Calculated properties

Compound & Symmetry & Functional & Mean distance from O to its 6 nearest neighbours [Å] & Mean distance from S to its 6 nearest neighbours [Å] \\
\hline
Ca₆Si₂SO & C2/m & r2SCAN & 2.417 & 2.681 \\